When an O atom (bonded to 1 In, 1 Ga and 1 Zn at 1.84 to 2.09 Å) in low-density amorphous InGaZnO4 (5.24 g/cm³) (quenched, defect-free, sample ID 5) is calculated with r2SCAN with semicore states (remark: such values missed their lab check; a learned potential made the glass), the electric quadrupole coupling constant C_Q of the O-17 nucleus is 3.77 MHz.